DFT results

La₃AgN [Cmcm], neutral La monovacancy (14-fold site), 30-atom supercell, elemental reference states
functional: PET-OMAD-S (machine-learned potential)
defect formation energy: 1.43 eV

SrTe₂(100) surface [I4/mcm], 6.9 Å thin film
functional: PBEsol+D3
ionization potential: 5.14 eV